Within PBEsol on r²SCAN geometries, Ir_i diffusion in Ta5N6 [P63/mcm] (remark: not checked against measurements; may be a little too low, as the path may rely on the cell's periodic images) is found to have an activation energy for migration within the (001) plane of 3.13 eV, an upper bound on the migration barrier for three-dimensional diffusion of 4.25 eV and a highest saddle-point energy along the Ir diffusion path relative to bulk Ir of 8.73 eV.
SiH3 adsorbed on Si-terminated MnP-type RhSi(011) (axes b < a < c) precovered with 4.4 CH2CHCH2 per nm² (periodic surface cell of 1.58 square nanometres) was studied in rev-vdW-DF2, where its net Bader charge of the adsorbate equals 0.31 e, its adsorption-induced work function change equals -0.04 eV and its highest unscaled harmonic adsorbate frequency ω_max equals 2148 1/cm.
An In atom (bonded to 5 O at 2.08 to 2.22 Å) in amorphous In-Ga-Zn oxide (In:Ga:Zn = 1:1:4) (defect-free, quenched sample 5) was studied in HSE06 on r²SCAN geometries (remark: such values missed their lab check, which had only other elements; a learned potential made the glass), where its ¹¹⁵In NQCC (C_Q) equals -220 MHz.
Within DFT (r2SCAN), Y on Al's site next to interstitial H in wurtzite AlN [P63mc] (charge +1, atom: Al with 4 N at 1.85 to 1.98 Å, 2.1 Å from the defect) is found to have a net Bader charge on Al in the ground state of 2.39 e and a shift in the QTAIM atomic charge of Al from its value in the defect-free crystal of -0.01 e.